Simulation summary

Task: estimate the r2SCAN+U result for V2F5 in P-1.
Answer: theoretical density 3.86 g/cc and E_compound − E_competing phases 22 meV atom⁻¹

Task: estimate the r2SCAN meta-GGA result for orthorhombic NaMn2FeO6 in Pmc21.
Answer: theoretical density 5.09 g/cc and atomisation energy per atom 4.77 eV per atom

Q: What does r2SCAN meta-GGA give for orthorhombic La3Ni2Sn7 in Cmmm?
A: The theoretical density is 7.62 g/cc, the E_compound − E_competing phases is -12 meV atom⁻¹, the atomisation energy per atom is 4.32 eV per atom and the density of states at the Fermi energy is 0.34 per eV per atom.

Q: What does r2SCAN meta-GGA give for Heusler Cu2TiIn in Fm-3m?
A: The theoretical density is 8.08 g/cc, the E_compound − E_competing phases is 3 meV atom⁻¹, the atomisation energy per atom is 3.87 eV per atom and the density of states at the Fermi energy is 0.45 per eV per atom.

Task: estimate the r2SCAN+rVV10 result for tetragonal CsNaMn2As2 in P4/nmm.
Answer: theoretical density 4.66 g/cc, E_compound − E_competing phases 47 meV atom⁻¹ and atomisation energy per atom 3.12 eV per atom

Q: What does r2SCAN meta-GGA give for hexagonal Sc2CBi in P63/mmc?
A: The theoretical density is 6.86 g/cc, the E_compound − E_competing phases is -60 meV atom⁻¹, the atomisation energy per atom is 5.27 eV per atom and the density of states at the Fermi energy is 0.28 per eV per atom.

Q: What does r2SCAN+rVV10 give for tetragonal CaNi4Sn2 in I4/mcm?
A: The theoretical density is 7.56 g/cc, the E_compound − E_competing phases is -20 meV atom⁻¹, the atomisation energy per atom is 4.44 eV per atom and the density of states at the Fermi energy is 0.56 per eV per atom.

Task: estimate the r2SCAN+D4 result for triclinic C3S2Cl3F in P-1.
Answer: theoretical density 2.16 g/cc

Task: estimate the r2SCAN+U result for double perovskite Ca2CrMoO6.
Answer: theoretical density 4.77 g/cc

Task: estimate the r2SCAN meta-GGA result for EuIrGe2 in Cmcm.
Answer: theoretical density 9.91 g/cc, E_compound − E_competing phases -3 meV atom⁻¹, atomisation energy per atom 4.99 eV per atom and density of states at the Fermi energy 0.73 per eV per atom

Task: estimate the r2SCAN+rVV10 result for tetragonal ZnCN2 (zinc cyanamide) in I-4m2.
Answer: theoretical density 3.42 g/cc, E_compound − E_competing phases 5 meV atom⁻¹ and atomisation energy per atom 4.91 eV per atom

Q: What does r2SCAN meta-GGA give for tetragonal CoTeO2F2 in I41md?
A: The theoretical density is 5.32 g/cc, the E_compound − E_competing phases is 98 meV atom⁻¹ and the atomisation energy per atom is 3.97 eV per atom.

Q: What does r2SCAN+rVV10 give for tetragonal Ba2HfS4 in I4/mmm?
A: The theoretical density is 5.06 g/cc, the E_compound − E_competing phases is -10 meV atom⁻¹ and the atomisation energy per atom is 5.61 eV per atom.

Q: What does DFT (PBE) give for trirutile LiV2F6?
A: The theoretical density is 3.54 g/cc, the E_compound − E_competing phases is -14 meV atom⁻¹, the atomisation energy per atom is 4.95 eV per atom and the density of states at the Fermi energy is 0.49 per eV per atom.

Task: estimate the r2SCAN+rVV10 result for La2CuCoO6 in R-3.
Answer: theoretical density 7.32 g/cc, E_compound − E_competing phases -8 meV atom⁻¹ and atomisation energy per atom 5.96 eV per atom

Q: What does r2SCAN+U give for FeWO4 in Pc?
A: The theoretical density is 6.67 g/cc and the E_compound − E_competing phases is 66 meV atom⁻¹.
Experiment gives FeWO4 (ferberite (wolframite type), P2/c) a density of 7.52 g/cm³ (298 K, X-ray density, X-ray diffraction).